compound & case & functional & remark & result \\
\hline
aqueous cleavage of the Si-O bond of Si(OH)2-O in the ring Si(OH)2O(Si(OH)2O) (a cluster model of strained SiO2) by OH⁻ & 3 additional explicit H₂O, etchant at 1 mol L⁻¹, associative reaction path & DLPNO-CCSD(T)/CBS//B3LYP-D4 plus ωB97M-V/SMD solvation & this method missed its lab check & Gibbs energy barrier at 25 °C (largest rise from the reactants or any minimum reached first) 49.1 kJ/mol; log10 of the Eyring rate per bond in s⁻¹ (25 °C, 1 mol/L of etchant) 4.2 \\
splitting of the silicon model compound SiH(SiH$_{3}$)$_{2}$-SiH$_{3}$ at the Si-Si bond by the NH$_{2}$O⁻ anion in water & 3 additional explicit water molecules, 1 M etchant, associative pathway, not the lowest path found & r2SCAN-D4/SMD//B3LYP-D4 & this method missed its lab check & Gibbs energy barrier at 25 °C (largest rise from the reactants or any minimum reached first) 79.8 kJ/mol \\